Calculations on the gas-phase reaction MoOF4 + Si(OOH)(OSiH3)3 → Mo(OOSi(OSiH3)3)(OH)F4 (second reactant: a molecular model of a hydroperoxide; surface modeled: silica) with PBE0-D3(BJ)//ωB97X-D3(BJ) (remark: not checked against measurements) yield a ΔH of reaction at 298 K of 5.7 kJ mol⁻¹.

With r2SCAN-D4//PBE0-D3(BJ), we obtain for the gas-phase reaction TaCl4(OEt) → TaHCl4 + MeCHO (remark: not checked against measurements) an enthalpy change of the reaction at 298 K of 223.5 kJ mol⁻¹.

With CCSD(T)//PBE0-D3(BJ), we obtain for the gas-phase reaction Ge(NHMe)4 → GeH(NHMe)3 + HN=CH2 (remark: not checked against measurements) an enthalpy change of the reaction at 298 K of 126.4 kJ mol⁻¹.

Calculations on the gas-phase reaction W(NtBu)2Et2 → W(NtBu)2HEt + C2H4 with CCSD(T)//PBE0-D3(BJ) (remark: not checked against measurements) yield an enthalpy change of the reaction at 298 K of 110.5 kJ mol⁻¹.

Calculations on the gas-phase reaction Co(MeCp)(C2H4)2 + NH3 → Co(NH2)(C2H4)2 + MeCpH with r2SCAN-D4//PBE0-D3(BJ) (remark: not checked against measurements) yield an enthalpy change of the reaction at 298 K of 150.4 kJ mol⁻¹.

With PW6B95-D3(BJ)//ωB97X-D3(BJ), we obtain for the gas-phase reaction MoO2Br2 + Si(NH2)3 → MoO2Br + SiBr(NH2)3 (second reactant: a molecular model of a K centre, which is a threefold Si with an unpaired electron; surface modeled: silicon nitride) (remark: not checked against measurements; the pair has a much lower bound form, so the molecule may stay on the site instead) a ΔH of reaction at 298 K of -73.2 kJ mol⁻¹.

With ωB97M(2)//PBE0-D3(BJ), we obtain for the gas-phase reaction Te(OiPr)2 → Te(OH)(OiPr) + propene (remark: not checked against measurements) an enthalpy change of the reaction at 298 K of 73.7 kJ mol⁻¹.

Calculations on the gas-phase reaction Al(CH3)I2 → AlI + CH3I with r2SCAN-D4//PBE0-D3(BJ) (remark: not checked against measurements) yield a molar reaction enthalpy at 298 K of 279.5 kJ mol⁻¹.

With ωB97M(2)//PBE0-D3(BJ), we obtain for the gas-phase reaction W(NEt2)6 + NH3 → W(NH2)(NEt2)5 + HNEt2 (remark: not checked against measurements) an enthalpy change of the reaction at 298 K of -13.2 kJ mol⁻¹.

Calculations on the gas-phase reaction AlH3(N(CH3)3) → AlH3 + N(CH3)3 with CCSD(T)//PBE0-D3(BJ) (remark: the same calculation in ωB97M-V missed its lab check) yield a molar reaction enthalpy at 298 K of 138.4 kJ mol⁻¹.

Calculations on the gas-phase reaction Ga(NHtBu)3 → Ga(NH2)(NHtBu)2 + Me2C=CH2 with PBE0-D3(BJ) (remark: not checked against measurements) yield an enthalpy change of the reaction at 298 K of 67.5 kJ mol⁻¹ and an entropy of reaction at 298 K and 1 bar of 202 J/(mol K).

With PW6B95-D3(BJ)//ωB97X-D3(BJ), we obtain for the bimolecular gas-phase abstraction step Cl + SiH4 → SiH3 + HCl a ΔH of reaction at 298 K of -47.9 kJ mol⁻¹.

Calculations on the gas-phase reaction P(OiPr)3 → P(OH)(OiPr)2 + propene with ωB97M(2)//PBE0-D3(BJ) (remark: not checked against measurements) yield an enthalpy change of the reaction at 298 K of 70.5 kJ mol⁻¹.

Calculations on the gas-phase reaction CH3CH2OH + Si(CH3)(OSiH3)3 → CH4 + Si(OSiH3)3(OCH2CH3) (second reactant: a molecular model of a methyl; surface modeled: a low-k organosilicate) with ωB97M-V//ωB97X-D3(BJ) (remark: not checked against measurements) yield a ΔH of reaction at 298 K of -112.4 kJ mol⁻¹, a Gibbs free energy of reaction at 100 °C and 1 bar of -102.1 kJ mol⁻¹, a Gibbs free energy of reaction at 200 °C and 1 bar of -98.1 kJ mol⁻¹, a Gibbs free energy of reaction at 300 °C and 1 bar of -93.9 kJ mol⁻¹ and a Gibbs free energy of reaction at 400 °C and 1 bar of -89.4 kJ mol⁻¹.

Calculations on the gas-phase reaction Hf(NEt2)(OMe)3 → Hf(NHEt)(OMe)3 + C2H4 with PBE0-D3(BJ) (remark: not checked against measurements) yield an enthalpy change of the reaction at 298 K of 90.0 kJ mol⁻¹ and an entropy of reaction at 298 K and 1 bar of 162 J/(mol K).

With PW6B95-D3(BJ)//ωB97X-D3(BJ), we obtain for the gas-phase protolysis TaCl5 + HN(CH3)2 → Ta(N(CH3)2)Cl4 + HCl (remark: the same calculation in ωB97M-V missed its lab check on transition metals' reaction enthalpies) a ΔH of reaction at 298 K of 7.0 kJ mol⁻¹.